Calculated properties

gaseous YCl2(OSiMe3)⁺, doublet, cation of: dichloro(trimethylsiloxo)yttrium; ωB97X-D3(BJ); Y Hirshfeld charge 0.99 e; Hirshfeld (stockholder) charge of each Cl atom -0.25 e; sum of Hirshfeld atomic charges over the OSi(CH3)3 ligand 0.51 e; integrated spin density on the Y atom (Hirshfeld partitioning) 0.00; per-atom Cl Hirshfeld spin population 0.00; Hirshfeld spin population of the OSiMe3 ligand 0.99
hydroxylated α-cristobalite SiO₂(101) (single silanols, 4.9 OH/nm²), reaction O-SiH2(OH)* + H2O → O-SiH(OH)2* + H2 (co-reactant's ligand exchange; following O-H* + SiH2(NEt2)2 → O-SiH2(NEt2)* + HNEt2 and then O-SiH2(NEt2)* + H2O → O-SiH2(OH)* + HNEt2; the grafted Si is bonded to one O of the surface), 1.63 nm² cell; HSE06-D3(BJ)//r²SCAN+rVV10 with a CCSD(T) cluster correction (remark: not checked against measurements); energy change on reactant adsorption (adsorbed minus separated) -0.75 eV; final-state energy with the by-product desorbed, referenced to the isolated reactants -1.22 eV; energy of the adsorbed products relative to the separated reactants, prior to desorption -1.29 eV; gaseous product desorption energy 0.07 eV
simulation model 2 of a non-crystalline SiO₂ layer over non-crystalline InGaZnO₄, In atom (bonded to 5 O at 2.06 to 2.25 Å; 2.8 Å from the defect's centre; 0.3 Å into the amorphous SiO2 from the interface) at a Ga vacancy with added H (charge +2; spin moment 2 μB; 2.2 Å into the amorphous InGaZnO4 from the interface) in a stack; HSE06 ΔSCF (remark: atoms' shifts narrowly missed their lab check; one small model of the interface; the mean of any spin-split line; includes a wider rearrangement of the stack; atoms move off their sites); In 3d core-level shift relative to the same atom in the defect-free structure 1.11 eV
polar orthorhombic (Pca21) ZrO2 with Er on 6.25% of the cation sites and compensating vacancies on 1.56% of the O sites, (111) film at 0% biaxial strain, one quasi-random Zr30Er2O63 cell, uniform polarization reversal with the polar and spacer layers swapping roles; LDA (remark: the same calculation in r2SCAN+rVV10 missed its lab check; real films switch at far lower fields); intrinsic switching field from the maximum slope of the energy path, forward 8.0 MV/cm; backward intrinsic coercive field (maximum-slope estimate from the switching path) 6.4 MV/cm
Sc-terminated ScSi(010) with one Si atom 0.4 Å below the surface replaced by Ru, axes c < a < b; RPBE on rescaled rev-vdW-DF2 geometries (remark: the same calculation in rev-vdW-DF2 missed its lab check on pure metals); formation energy of substitutional Ru on the Si site (referenced to the elemental solids) 1.01 eV
amorphous In-Ga oxide (In:Ga = 1:1), O atom (bonded to 2 In and 1 Ga; 3.45 Å from the defect) at an O vacancy (charge +2; the missing O was bonded to 3 Ga; nearest metals Ga at 2.2 Å, Ga at 2.2 Å, Ga at 2.8 Å, Ga at 2.9 Å and Ga at 3.5 Å); r2SCAN (remark: such values missed their lab check; a learned potential made the glass); ¹⁷O QCC (C_Q) 6.16 MHz; quadrupolar asymmetry 0.18
zinc-blende BN, Zn interstitial (Znᵢ), in the lowest form on its migration path; HSE06 (remark: not checked against measurements); V_rel (q = 0) 20.5 Å3
ordinary Ga–O bond near the interface between the SiO₂ film and the polar surfaces of GaN, 0.0 Å into the GaN from interface 1, the Ga face, (0001), of GaN against SiO2, total charge 0, reaction: Ga-O + H2O → Ga-OH + H-O; r2SCAN (remark: one path at one site in one model; the end is hardly a minimum; only H's modes are counted, with one too many at the saddle; not checked against measurements); ΔZPE of the forward barrier for H -0.094 eV; ΔE_ZPE‡ (forward, D) -0.067 eV; zero-point correction to the reverse barrier with hydrogen -0.043 eV; ZPE correction to the reverse activation energy (D) -0.030 eV; ZPE correction to the reaction energy (H) -0.051 eV; ZPE correction to ΔE_rxn with D in place of H -0.036 eV
Ti on Si's site with added H near the interface of nitrided SiO2 on the polar faces of 4H-SiC, 3.1 Å into the 4H-SiC from interface 1, the Si face, (0001), of 4H-SiC against nitrided SiO2; r2SCAN (remark: one site in one model; its depth differs with its charge; not checked against measurements); +1/-1 trap level above the valence band edge of 4H-SiC 1.00 eV
OZn, N interstitial (Nᵢ), charge 0, spin 1/2, about Cs symmetry, nucleus: O with 4 Zn at 1.96 to 1.97 Å, 3.21 Å from the atom with the most spin, mean of 2 alike; DD-PBE0 on HSE06 geometries (remark: the sign means little, as η is near 1); ¹⁷O nuclear quadrupole coupling e²Qq/h 0.70 MHz
amorphous Al₂O₃ surface with OH at an areal density of 7.2 nm⁻², C atom (bonded to N and 3 C; one of 2 alike) of intact adsorbed W(NtBu)2(NMe2)2, coverage 0.45 per nm²; PBEsol ΔSCF on r²SCAN+rVV10 geometries (remark: not checked against measurements; one small patch, and a learned potential made the glass; the surface is metastable, as it has a lower form; at best metastable, as a reacted form is lower); core-level C 1s binding-energy shift (relative to C bonded to N and 3 C in gaseous W(NtBu)2(NMe2)2) 0.06 eV
subsurface interstitial B under the Ni-terminated δ-Ni2Si(100) surface, axes b < a < c, 1.9 B atoms/nm², most stable site 2.15 to 4.3 Å deep; rev-vdW-DF2 (remark: a host atom moved far off its site; metastable, as a structure with a displaced host atom lies lower); frozen-host frequency of the lowest-lying of the three vibrational modes of the boron atom 370 cm⁻¹; B vibrational frequency (second highest of three modes, frozen lattice) 386 cm⁻¹; highest of the three vibrational frequencies of B (host atoms fixed) 545 cm⁻¹
fluorinated m-HfO₂(1̄11) with 18.3 F/nm², reaction Hf(OiPr)* + F* + iPrOH(g) → Hf(OiPr)2* + HF(g) at a top Hf atom (originally bonded to 6 F; already out on the surface, 6.3 Å from its lattice site), in a rebuilt form of the surface, 1.31 nm² cell; HSE06-D3(BJ)//r²SCAN+rVV10 (remark: not checked against measurements; a state may be metastable; includes a rearrangement of the surface; the surface has many rebuilt forms, and lower ones may exist; the surface is metastable, as it has a lower form); ΔE_rxn for the ligand-uptake step -0.30 eV
the reaction NiCp2(g) + 10 O2(g) → Ni(s) + 10 CO2(g) + 5 H2(g); ωB97M-V with measured sublimation enthalpies (remark: this method missed its lab check); enthalpy of reaction at 298 K -43.18 eV
iPrOH adsorbed on hydroxylated β-Ga2O3(010), with 5.8 terminal OH and 5.8 bridging OH per nm², coverage 0.73 per nm², intact; rev-vdW-DF2//r²SCAN+rVV10 (remark: not checked against measurements); adsorption energy (negative if bound) -0.95 eV
gas-phase ReCl₅ + SiH₂I₂ ligand-exchange product complex before dissociation into ReCl₄I and SiH₂ClI, triplet; ωB97X-D3(BJ); Re–Cl distance (bond broken in the reaction) 4.28 angstrom; Mayer bond order for the rhenium–chlorine bond that undergoes cleavage in the reaction 0.00; Si–I distance (bond broken in the reaction) 3.87 angstrom; Mayer bond order for the silicon–iodine bond that undergoes cleavage in the reaction 0.00; Re-I bond distance (bond that forms during the reaction) 2.51 angstrom; Re-I MBO (bond formed on reaction) 1.29
hexagonal La₂O₃, O–Hf defect pair (Oᵢ–Hf_{La}), charge -1; r2SCAN (remark: such values missed their lab check, which had only other elements); initial-state La 3d core-level binding-energy shift relative to the perfect crystal, averaged over 3 atoms 3.2 Å from the defect center 0.20 eV; initial-state La 3d core-level binding-energy shift relative to the perfect crystal, averaged over 2 atoms 4.4 Å from the defect center -0.12 eV; initial-state La 3d core-level shift ΔE_B with respect to the perfect crystal for the atom at 4.5 Å from the defect centre -0.08 eV; initial-state La 3d core-level binding-energy shift relative to the perfect crystal, averaged over 3 atoms 5.2 Å from the defect center -0.48 eV; initial-state La 3d core-level shift ΔE_B with respect to the perfect crystal for the atom at 5.6 Å from the defect centre -0.45 eV
Co₂Si (space group Pnma), atomic site-swapping disorder, long-range order parameter 0.91, where 1 is ordered and 0 random, begun with parallel moments; PBEsol; typical Si–Si nearest-neighbor distance 2.98 angstrom; typical d_NN(Si→Co) 2.26 angstrom; typical Co–Co nearest-neighbor distance 2.44 angstrom
non-crystalline In–Ga–Zn oxide with [In]:[Ga]:[Zn] = 2:1:1, O atom (bonded to 3 In and 1 Ga; 3.28 Å from the defect) at an O vacancy holding two H (charge +2; as one H on metal and a hydroxyl; the missing O was bonded to 1 In, 2 Ga and 1 Zn; nearest metals Ga at 1.7 Å, Zn at 2.0 Å, In at 2.2 Å, Ga at 2.9 Å and In at 3.8 Å); r2SCAN (remark: not checked against measurements; a learned potential made the glass; without the cell's charged background, about 0.2 eV higher per unit of positive charge; with the core hole its sign may differ); O 1s XPS binding energy shift (initial-state approximation) referenced to the mean of all O sites in the defect-free film 0.17 eV; initial-state O 1s core-level shift (CLS) from the same atom's binding energy in the pristine structure 0.02 eV
CHN(C)CHCHN* → CHCHN* + CHNC* on Co/Si-terminated CoSi₂(110); rev-vdW-DF2 (remark: not checked against measurements; the surface itself rearranges); ΔE_rxn (species adsorbed separately) -0.40 eV
interstitial Co in amorphous MgSiO₃, charge +1, Fermi level at mid-gap, mean over cells' lowest sites; DD-PBE0 on r²SCAN geometries (remark: not checked against measurements; a learned potential made the glass; the glass settled further in some cells); insertion energy relative to an isolated Co atom -2.77 eV
intermediate of the gas-phase ligand exchange between NbBr₅ and Al(N(CH₃)₂)3 giving Nb(N(CH₃)₂)Br₄ and Al(N(CH₃)₂)2Br, singlet, with both the old and the new bonds; ωB97X-D3(BJ); entropy with respect to the infinitely separated reactants (298 K, 1 bar) -202.5 J/(mol K); total Hirshfeld charge of the reactant 1 fragment 0.12 e
heavily Te-doped Si₃Ge (P-4m2) with 0.521% substitution on the Si sublattice (1.9×10²⁰ cm⁻³), ordered alloy, periodic array of neutral dopants, site beside 2 Si and 2 Ge, at the undoped r2SCAN lattice, site symmetry mm2, no spin-orbit coupling; LAK on r²SCAN geometries (remark: the same calculation in HSE06 missed its lab check; another form is close in energy, and other methods may prefer it); rigid-band electron optical effective mass of the undoped host at equal carrier density 0.443 m_e; unscreened plasmon energy of the undoped host at matched electron density in the rigid-band approximation (RBA) 0.766 eV
Ga–O bond cleavage by F⁻ in the gallium silicate cluster model Ga(OH)₂(H₂O)-OSi(OH)₃ in aqueous solution, 3 further explicit waters, etchant at 1 mol/L, a path on which the metal first binds the new group; LC-ωPBE-D3(BJ)/SMD//B3LYP-D4 (remark: this method missed its lab check; the change with temperature is unreliable; the metal has fewer neighbors than in many solids, so may react far more easily than its film; the metal may hold too few waters; ωB97M-V's barriers on metals are below measured ones; forms with a further bridge, which can be much lower, were left out); log10 of the reaction rate per bond in 1/s from the Eyring equation at 80 °C with 1 M etchant 5.0